Task: estimate the PBEsol ΔSCF on r2SCAN+rVV10 geometries result for a surface W atom (bonded to 10 W, and to 3 O of the adsorbate; 0.1 Å below the adsorbate-free surface's top heavy atom) beside intact adsorbed RuO4 on adsorbate-free W (110) facet (at a coverage of 0.88/nm²) (remark: its lab check passed, but had no case like this; partly dissociated, with a bond stretched by over 18%; at best metastable, as a reacted form is lower).
Answer: W 4f7/2 BE (vs. EF, one-point calibration to experiment) 31.68 eV and W 4f7/2 CLS relative to the substrate component 0.29 eV